First-principles data

Crystal	Symmetry	System	Theory	Remark	Defect formation energy at the valence band maximum (q = 0) [eV]	Defect formation energy at the valence band maximum (q = -2) [eV]
PdPS	Pbcn	S vacancy, in the growth that favours it most	r2SCAN+rVV10 with HSE06 band edges	further charges may be stable	2.26	5.98